Calculated properties

Compound  System  Functional  Remark  ΔE_ZPE of the transition state with respect to the isolated reactants [eV]
bare Pt(111)  reaction C6H17N2Si* + H2O → SiMe2(NMe2)2 + OH* at a full inhibitor layer of bis(dimethylamino)dimethylsilane (bound by SiMe2(NMe2)2 → SiC6H17N2* + ½ H2; 1.2 per nm²), 1.67 nm² cell  r²SCAN+rVV10  -  -0.08
clean copper (111) surface  reaction RuCpEt(CO)2 → Ru(C5H5)(CO)2* + Et* (RuCpEt(CO)2 = dicarbonyl(cyclopentadienyl)(ethyl)ruthenium), 0.88 nm² supercell  r²SCAN+rVV10  the saddle may be that of another motion  -0.11
CoSi2(111) (bare, Si-Co-Si termination)  reaction Hf(NMe2)4 → C8H23HfN4* + H* (by C-H scission; Hf(NMe2)4 = tetrakis(dimethylamido)hafnium), 1.10 nm² supercell  r²SCAN+rVV10  -  0.08
β-Si3N4(0001) with 6.0 OH and 6.0 NH per nm², carrying the product of O-H* + Ru(acac)2(CO)2 → O-Ru(acac)(CO)2* + Hacac  reaction Ru(acac)(CO)2* + H2 → RuH(CO)2* + Hacac, 1.50 nm² supercell  r²SCAN+rVV10  the precursor's own reaction is doubtful; the slab has a lower form  0.11